{"formula": "MgTaGe", "sg": "P4/nmm", "xc": "r²SCAN", "ΔEf [eV per atom]": -0.29}
{"formula": "(110) ScHfIr₂ surface", "sg": "P4/mmm", "case": "11.0-Å-thick slab", "xc": "r²SCAN+SOC", "E_vac − EF [eV]": 4.27}